compound, symmetry, case, method, density of states within about 0.4 eV of the Fermi level [states/eV per atom]
GaAlAs2, Cm, "neutral As-on-Ga antisite, 40-atom cell", DFT (LDA), 0.377
cubic Fe4 Os1 Ru3 Sn4 Zr4, P-43m, -, AM05, 0.375
trigonal strontium scandium titanium oxide Sr3ScTi2O9, P-3m1, -, HSE12s, 0.337
hexagonal La3HfBi5 intermetallic, P63/mcm, -, optPBE-vdW, 0.337